* HfSiO4 (I41/amd), N on O's site next to Ti on Hf's site, charge +1, atom: O with 1 N at 1.51 Å, 1 Si at 1.73 Å and 1 Ti at 2.05 Å, 1.5 Å from the defect: PBEsol ΔSCF on r2SCAN geometries (remark: such values missed their lab check) O 1s BE shift vs. pristine crystal 2.51 eV
* amorphous HfO2 on amorphous InGa3Zn2O8, O atom (bonded to 2 Ga at 1.81 to 1.89 Å and 1 Zn at 1.92 Å; 3.8 Å from the defect's centre; 5.7 Å into the amorphous InGa3Zn2O8 from the other interface) at an O vacancy with added 2 H (charge +2; 5.9 Å into the amorphous InGa3Zn2O8 from the interface) in a stack: PBEsol ΔSCF on HSE06 geometries (remark: atoms' shifts narrowly missed their lab check; one small model of the interface; includes a wider rearrangement of the stack; atoms move off their sites; the passivant doesn't stay bonded at the defect) O 1s binding energy shift relative to the average inside the defect-free amorphous InGa₃Zn₂O₈ -0.44 eV, initial-state term of the O 1s XPS chemical shift, measured from the mean peak position within the amorphous InGa₃Zn₂O₈ layer of the model without the defect -0.58 eV, core-hole relaxation contribution to the O 1s chemical shift vs. the defect-free a-InGa₃Zn₂O₈ interior average 0.14 eV
* amorphous In-Ga-Zn oxide (In:Ga:Zn = 2:1:2), O atom (of a hydroxyl; neighbours Zn at 1.98 Å (which has 4 O), In at 2.31 Å (5 O), In at 2.49 Å (5 O); H at 0.978 Å; 0.98 Å from the defect) at interstitial H (charge -1; as a hydroxyl; nearest metals Zn at 2.4 Å, In at 2.5 Å, Zn at 2.7 Å, In at 2.9 Å and In at 3.0 Å): HSE06 ΔSCF on r2SCAN geometries (remark: a learned potential made the glass; it may ionize in a larger cell; metals trap two of the electrons, and in HSE06 such forms are almost never as stable as charge +1; without the cell's charged background, about 0.2 eV higher per unit of positive charge) O 1s BE shift vs. mean O BE of the defect-free film 0.92 eV
* SiO₂ layer on the (001) surface of silicon, O atom (bonded to 2 Si at 1.60 to 1.66 Å with an angle of 136°; 3.4 Å from the defect's centre; 0.6 Å into the Si from the interface) at a Si dangling bond (backed by three Si, a model of the Pb1 centre) with As in place of the Si (charge 0; 0.5 Å into the Si from the interface) in a stack: r2SCAN ΔSCF on HSE06 geometries (remark: atoms' shifts narrowly missed their lab check; one small model of the interface; includes this model's interface dipole) O 1s binding energy shift relative to the average inside the defect-free amorphous SiO₂ -1.47 eV
* amorphous GaZnO_x (Ga/Zn = 5/1), O atom (neighbours Ga at 1.82 Å (which has 4 O), Ga at 1.83 Å (4 O), Zn at 2.02 Å (5 O)), quenched sample no. 3, free of defects: LAK ΔSCF on r2SCAN geometries (remark: not checked against measurements; a learned potential made the glass) O 1s BE shift vs. mean O BE of the defect-free film 0.38 eV
* beta-Ga₂O₃, Cl–Zn defect pair (Cl_{O}–Zn_{Ga}), charge 0, on the O site with 3 Ga at 1.84 to 1.94 Å and the Ga site with 4 O at 1.84 to 1.87 Å, atom: O with 2 Ga at 1.81 to 1.87 Å and 1 Zn at 1.86 Å, 1.9 Å from the defect: r2SCAN ΔSCF (remark: such values missed their lab check) O 1s XPS chemical shift vs. the equivalent site in the defect-free crystal -0.55 eV, O 1s core-level shift with respect to the site-averaged pristine bulk value -0.43 eV, initial-state contribution to the O 1s core-level shift relative to the same site in the perfect crystal -0.55 eV, final-state term of the O 1s CLS (referenced to the equivalent site in the defect-free bulk) 0.00 eV
* TaN(001)/amorphous HfO₂/TaN(001) with an excess of 4.8 O atoms nm⁻², O atom (bonded to 1 Hf at 1.98 Å and 3 Ta at 2.06 to 2.49 Å; 1.1 Å from the defect's centre; 1.2 Å outside the electrode's outer plane) at an N vacancy (0.3 Å outside the electrode's outer plane) in a stack: r2SCAN ΔSCF (remark: atoms' shifts narrowly missed their lab check; one small model of the interface; the stack has a lower, rebuilt form; includes a wider rearrangement of the stack; atoms move off their sites; the shift's zero is unsure by a few tenths of an eV) ΔEB(O 1s) relative to the mean EB 3 to 5.5 Å from the metal in amorphous HfO₂ without the defect 0.26 eV
* In-Ga-Zn oxide (amorphous, 1:4:1 metal atomic ratio), O atom (neighbours Ga at 1.87 Å (which has 3 O), Zn at 2.08 Å (4 O), In at 2.17 Å (5 O), Ga at 2.29 Å (5 O); 2.87 Å from the defect) at an O vacancy holding two H (charge 0; as two H on metals; the missing O was bonded to 3 Ga; nearest metals Ga at 2.1 Å, Ga at 2.3 Å, Ga at 2.9 Å, Zn at 3.0 Å and Ga at 3.2 Å): HSE06 ΔSCF on r2SCAN geometries (remark: not checked against measurements; a learned potential made the glass; includes a lasting rearrangement of the glass) O 1s BE shift vs. mean O BE of the defect-free film -0.10 eV